Computed values

Q: What does AM05 give for orthorhombic Pb₂Mg₂S₃Se (No. 25)?
A: The V/N is 29.4 Å³/atom.

Q: What does PET-OMAD-S (machine-learned potential) give for rhombohedral Pd₃In₂S₂ (No. 166)?
A: The Voigt–Reuss–Hill shear modulus is 31.43 GPa, the Young's modulus E in the Hill approximation is 83.43 GPa, the elastic stiffness constant C11 is 118.4 GPa, the elastic stiffness constant C12 is 63.72 GPa, the elastic stiffness constant C13 is 54.44 GPa and the elastic stiffness constant C33 is 143.7 GPa.

Q: What does SCAN+rVV10 give for tetragonal SiS₂ (No. 122) (+2.25% [110]/[001] shear strain)?
A: The calculated Eg^dir is 3.490 eV.

Q: What does HSE06 give for cubic ScAuZnIn (No. 216)?
A: The DOS near EF (about ±0.2 eV) is 0.283 states/eV per atom and the avg. Fermi velocity vF is 8.956 10⁵ m/s.

Q: What does r2SCAN+D3(BJ)-ATM give for rhombohedral NaLi₂AsBr₆ (No. 148)?
A: The formation energy per atom is -1.39 eV atom⁻¹.

Q: What does PET-OMAD-S (machine-learned potential) give for CsMgZn3As3 (Pmm2) (on the lattice of CsCdZn3As3)?
A: The lowest optical phonon frequency at Γ (imaginary shown as negative) is 44.42 cm-1.

Task: estimate the BLYP+SOC result for rhombohedral NaIrF₆ (No. 148).
Answer: magnetic moment 0.16 μB per atom

Task: estimate the TM result for rhombohedral Ge₃Si₁₁ (No. 160).
Answer: calculated Eg^dir 1.337 eV

Q: What does PBEsol give for tetragonal Ga₂MoWO₈F₂ (No. 115) (under uniaxial strain of +1.6% in the [100] direction)?
A: The calculated Eg^dir is 3.197 eV.

Task: estimate the optB88-vdW result for ZrNbAs (I4/mmm).
Answer: DOS near EF (about ±0.2 eV) 0.551 states/eV per atom

Q: What does LDA give for tetragonal VZnSe₂ (No. 115)?
A: The DOS near EF (about ±0.4 eV) is 0.754 states/eV per atom and the largest on-site spin moment is 2.344 Bohr magnetons.

Q: What does LDA give for tetragonal Sc₂Au₂CdCu (No. 139)?
A: The calculated bandgap is 0.00 eV.

Q: What does vdW-DF2 give for rhombohedral CsLi₂As (No. 166)?
A: The calculated Eg^dir is 0.171 eV.

Q: What does r2SCAN+D3(BJ)-ATM give for rhombohedral LiTaS₃ (No. 161)?
A: The calculated Eg^dir is 1.164 eV.

Task: estimate the r2SCAN result for tetragonal AgYSn₂ (No. 123) (at the lattice parameters of MgYSn₂).
Answer: DOS near EF (about ±0.2 eV) 0.431 states/eV per atom

Q: What does SG4 give for hexagonal TiNbGaC (No. 186)?
A: The DOS near EF (about ±0.2 eV) is 0.293 states/eV per atom.

Q: What does PBEsol give for Mg2LaGdSc4Pt4 (C2/m)?
A: The La–neighbour distance averaged over the 14 closest atoms is 3.318 angstrom and the Gd–neighbour distance averaged over the 14 closest atoms is 3.290 angstrom.

Task: estimate the r2SCAN result for tetragonal Pt₈NiPd (No. 83) (-1.6% (001) biaxial strain).
Answer: calculated bandgap 0.00 eV

Q: What does PBEsol give for monoclinic Mg₂Cd₂STe₃ (No. 8) (-3.6% (001) biaxial strain) (remark: doubtful)?
A: The static relative permittivity is 9.4.

Task: estimate the MGGAC result for gamma-InSe (No. 160) (at 6 gigapascals).
Answer: calculated Eg^dir 1.869 eV
Experimentally, InSe (rhombohedral, R3m) at ambient pressure has a smallest direct gap of 1.35 eV.

Q: What does PBEsol give for rhombohedral KAsO₃ (No. 148)?
A: The lowest optical phonon frequency at Γ (imaginary shown as negative) is 141.5 cm-1, the average high-frequency dielectric constant is 3.358, the mean phonon thermal conductivity κph at a temperature of 300 K is 6.311 W/(m K), the lattice thermal conductivity κ⊥ (normal to c) at room temperature is 8.054 W/(m K), the lattice thermal conductivity in the c direction at room temperature is 2.824 W/(m K) and the isotopically pure lattice thermal conductivity κ_pure at room temperature, averaged over x, y and z is 6.327 W/(m K).

Q: What does PBEsol give for Sr4ZnAu (P4/mmm)?
A: The DOS near EF (about ±0.2 eV) is 1.339 states/eV per atom, the polarization-averaged intraband plasma energy is 3.017 eV, the Drude plasma frequency for light polarized in the basal plane is 2.898 eV, the bare c-axis plasma frequency ωp,c is 3.241 eV, the ρ × λ (directional average) is 16.28 10⁻¹⁶ Ω m² and the product of resistivity and electron mean free path in the ab plane is 17.26 10⁻¹⁶ Ω m².

Task: estimate the r2SCAN+D3(BJ) result for monoclinic ZrPt₃S₃Se₅ (No. 6).
Answer: lowest optical phonon frequency at Γ (imaginary shown as negative) 21.83 cm-1

Q: What does r2SCAN give for tetragonal Ba₂RuAgC (No. 123)?
A: The formation energy per atom is 0.06 eV atom⁻¹.